Calculated properties

With DD-PBE0 on HSE06 geometries, we obtain for Y on La's site next to interstitial O in hexagonal La2O3 (P-3m1) (charge -1, spin 1/2, about Cs symmetry, nucleus: La with 7 O at 2.28 to 2.77 Å, 4.65 Å from the atom with the most spin) (remark: this charge is never the stable one; the isotropic part lacks core polarization) an isotropic part of the ¹³⁹La hyperfine tensor of 12.2 MHz and a lanthanum-139 axial hyperfine parameter b (with A∥ = a + 2b) of 1.43 MHz.